amorphous In-Ga-Zn oxide (In:Ga:Zn = 5:1:3), O atom (bonded to 3 In; 2.72 Å from the defect) at interstitial H (charge -1; as a hydroxyl; nearest metals Zn at 2.6 Å, In at 2.6 Å, Zn at 3.0 Å, In at 3.0 Å and In at 3.2 Å) by HSE06 on r²SCAN geometries (remark: such values missed their lab check; a learned potential made the glass; it may ionize in a larger cell; metals trap two of the electrons, and in HSE06 such forms are almost never as stable as charge +1; includes a lasting rearrangement of the glass) -> quadrupole coupling C_Q of ¹⁷O 4.90 MHz
Pt (platinum) (space group Fm-3m), As substituting for Pt at an intrinsic stacking fault (ISF) on (111) by r2SCAN (remark: not checked against measurements; a lower structure may be missing; may be too low, as whole planes slid) -> segregation energy (on the site nearest the fault plane, negative if bound) -0.870 eV